Computed values

| crystal | space group | system | method | remark | result |
|---|---|---|---|---|---|
| apatite-type Y2Pb3Si3O12 | - | temperature: 300 | Boltzmann equation in the hybrid HSE06 | - | mean width of the phonons, as a share of their frequency, in HSE06 at 300 K 23.3 % |
| Ga2GeO5 | Pnma | temperature: 300 | Boltzmann equation in the hybrid HSE06 | - | mean width of the phonons, as a share of their frequency, in HSE06 at 300 K 8.1 % |
| CsVO3 | Pbcm | temperature: 300 | Boltzmann equation in the hybrid HSE06 | relaxed again to a b axis 8% longer than its try's | mean width of the phonons, as a share of their frequency, in HSE06 at 300 K 52.8 % |
| Cr3Mg16S19 | R3 | temperature: 300 | Boltzmann equation in the hybrid HSE06 | - | mean width of the phonons, as a share of their frequency, in HSE06 at 300 K 1.8 % |
| GaV2O4F | C2/m | temperature: 300 | Boltzmann equation in the hybrid HSE06 | - | mean width of the phonons, as a share of their frequency, in HSE06 at 300 K 0.9 %; share of the lattice thermal conductivity that is tunnelling between modes at 300 K by the Boltzmann equation in HSE06 1.66 % |
| V2O3F | Pmma | temperature: 300 | Boltzmann equation in the hybrid HSE06 | - | mean width of the phonons, as a share of their frequency, in HSE06 at 300 K 1.1 %; share of the lattice thermal conductivity that is tunnelling between modes at 300 K by the Boltzmann equation in HSE06 1.94 % |
| CaHf5TiTaCo7Sb7As | R3m | temperature: 300 | Boltzmann equation in the hybrid HSE06 | - | mean width of the phonons, as a share of their frequency, in HSE06 at 300 K 0.6 %; share of the lattice thermal conductivity that is tunnelling between modes at 300 K by the Boltzmann equation in HSE06 4.04 % |
| SrThV2O8 | P21/c | temperature: 300 | Boltzmann equation in the hybrid HSE06 | - | mean width of the phonons, as a share of their frequency, in HSE06 at 300 K 2.2 %; share of the lattice thermal conductivity that is tunnelling between modes at 300 K by the Boltzmann equation in HSE06 19.91 % |